When La6As3P2S (C2/m) is calculated with r²SCAN+rVV10, the plasma frequency is 2.85 eV, the rms Fermi velocity ⟨v_F²⟩^(1/2) is 6.50 ×10⁵ m/s, the bulk resistivity × electron mean free path is 39.7 ×10⁻¹⁶ Ω m², the lowest plasma frequency ω_p is 2.73 eV, the largest intraband plasma frequency is 2.93 eV and the resistivity scaling figure of merit ρλ for the best axis is 37.3 ×10⁻¹⁶ Ω m².

We ran r²SCAN on TiCo4Zn (F-43m) and found that its plasma frequency is 4.07 eV, its rms Fermi velocity ⟨v_F²⟩^(1/2) is 2.69 ×10⁵ m/s, its bulk resistivity × electron mean free path is 8.82 ×10⁻¹⁶ Ω m² and its current spin polarization is 7 %.